With PBEsol+DMFT at 600 K, paramagnetic, we obtain for tetragonal CrBaCl4 (I4/mcm) (double counting: following, kelvin: 600) a gap of the paramagnet by DMFT of 2.7 eV, a paramagnet's largest lasting local moment along one axis by DMFT of 4.0 μB and a largest instantaneous local moment along one axis by DMFT of 4.03 μB.